Computed values

unimolecular rate theory on ωB97M-V//PBE0-D3(BJ) gives gaseous CH2CCHNH2 (10 Pa mixed with 100 Pa of N$_2$) (remark: this method missed its lab check on main-group rates; faster routes may be missing) a log10 of an upper bound on the total one-step unimolecular decomposition rate in s⁻¹ (100 °C) of -27.7, a log10 of an upper bound on the total one-step unimolecular decomposition rate in s⁻¹ (200 °C) of -18.0, a log10 of an upper bound on the total one-step unimolecular decomposition rate in s⁻¹ (300 °C) of -11.8, a log10 of an upper bound on the total one-step unimolecular decomposition rate in s⁻¹ (400 °C) of -7.6 and a temperature at which an upper bound on the total one-step unimolecular decomposition rate reaches 0.01 s⁻¹ of 620 °C.